## CoPtGe in F4̄3m, lattice fixed to that of RhPtGe
SCAN results
DOS within ~0.2 eV of E_F: 0.664 states/eV per atom
Fermi-surface average of v_F: 5.581 10⁵ m/s
electron spin polarization in an energy window around E_F: -34.44 %
maximum local spin moment: 1.427 Bohr magnetons

## CrRh₂ in P6₃/mmc
r2SCAN meta-GGA results
DOS within ~0.2 eV of E_F: 0.745 states/eV per atom

## ScPtZn in Cmcm
HSE03 results
DOS within ~0.2 eV of E_F: 0.417 states/eV per atom

## Ti₄GaGe in P4/mmm
DFT-LDA results
DOS within ~0.2 eV of E_F: 0.680 states/eV per atom